DFT results

| Formula | Case | Functional | Theoretical band-gap energy [eV] |
|---|---|---|---|
| Cu4Al | (110) film, about 12 Å thick ({210} on the underlying cubic axes), with Ni for the outermost Cu | HISS | 0.00 |